DFT results

- amorphous Ga2O3, Ga atom (bonded to 4 O; 3.89 Å from the defect) at an O vacancy holding one H (charge -1; as H on metal; the missing O was bonded to 3 Ga; nearest metals Ga at 1.7 Å, Ga at 1.8 Å, Ga at 2.5 Å, Ga at 3.0 Å and Ga at 3.7 Å): HSE06 on r²SCAN geometries (remark: such values missed their lab check; a learned potential made the glass; metals trap two of the electrons, and in HSE06 such forms are almost never as stable as charge +1) quadrupole coupling C_Q of ⁷¹Ga -21.7 MHz